Al on N's site in a stack of amorphous Ta2O5 between TiN(001) electrodes with 5.2 more O per nm², 1.5 Å from the electrode's outer plane at interface 1, at a site bonded to 5 Ti, 8.6×10¹³ per cm² | r2SCAN meta-GGA (remark: one site in one model; the defect moves or rebonds away from this site) | distance from the Al atom to its nearest bonded neighbour, O: 1.810 Å | q_B(Al), the net Bader charge: 1.72 e